At the r²SCAN level, Mn substituting for Nb (7-fold site) in Nb5Te4 (I4/m) (1 in 15) (remark: doubtful: the cells may differ in a second way, such as a distortion that only some of them made, so their differences needn't come from the stated change) shows a mean distance from the doped site to its 7 nearest neighbours of 2.900 Å.
According to r²SCAN, Au substituting for Y (site 1 of 3) in monoclinic Y2O3 (C2/m) (16.7% Au) (remark: doubtful: the cells may differ in a second way, such as a distortion that only some of them made, so their differences needn't come from the stated change) has a mean distance from the doped site to its 7 nearest neighbours of 2.515 Å and a change in volume per atom of 1.150 %.
According to r²SCAN, Pd substituting for Li in NaLi2LaP2 (P-3m1) (1 in 18) (remark: doubtful: the result may have an error that comes from the set-up or the analysis) has a mean distance from the doped site to its 7 nearest neighbours of 2.753 Å.
According to r²SCAN, a Ge-on-Al substitution (Ge_Al) (7-fold site) in Al7Ag2Mg3 (R-3m, #166) (substitution level 1/28) has a mean distance from the doped site to its 7 nearest neighbours of 2.735 Å.
According to r²SCAN, a Cd-on-Zr substitution (Cd_Zr) in β-ZrSi (x_Cd = 25%) (remark: doubtful: the result may have an error that comes from the set-up or the analysis) has a mean distance from the doped site to its 7 nearest neighbours of 2.879 Å.
According to r²SCAN, a N-on-B substitution (N_B) (7-fold site) in NiB4 (R-3m, #166) (substitution level 1/52) (remark: doubtful: a label or description may not fit the structure that was computed) has a mean distance from the doped site to its 7 nearest neighbours of 2.017 Å.
At the r²SCAN level, a Rh-on-Sr substitution (Rh_Sr) in CuSr2O3 (Immm, #71) (substitution level 1/10) (remark: doubtful: the cells may differ in a second way, such as a distortion that only some of them made, so their differences needn't come from the stated change) shows a mean distance from the doped site to its 7 nearest neighbours of 2.364 Å.